First-principles data

[optB88-vdW//rev-vdW-DF2] NH₂NH adsorbed on the Mo(110) surface with 1.7 preadsorbed Cp ligands per nm², 1.75 nm² surface supercell (remark: the same calculation in rev-vdW-DF2 missed its lab check on clean surfaces; the clean surface's cell may differ in width): ΔE_ads relative to the clean surface (positive = weaker adsorption) = 0.24 eV
[rev-vdW-DF2] NH₂ on EtCp-precovered Rh(111) (1.9 EtCp/nm²), 1.57 nm² surface supercell (remark: this method missed its lab check on clean surfaces; the clean surface's cell may differ in width): ΔE_ads relative to the clean surface (positive = weaker adsorption) = 0.25 eV
[RPBE//rev-vdW-DF2] CH3O adsorbed on Ru(0001) precovered with 1.9 (EtCp) per nm², 1.59 nm² cell (remark: the same calculation in rev-vdW-DF2 missed its lab check on clean surfaces; the clean surface's cell may differ in width): ΔE_ads relative to the clean surface (positive = weaker adsorption) = 0.30 eV